r2SCAN+rVV10 run on AgRu2P3 (space group Pm) finished: density = 7.51 g/cc, E_hull (compound itself excluded from the hull) = 92 meV per atom, crystal binding energy relative to isolated atoms = 5.00 eV atom⁻¹
r2SCAN+U run on FeMnSbO6 (space group Pmn2_1) finished: density = 5.76 g/cc, E_hull (compound itself excluded from the hull) = 32 meV per atom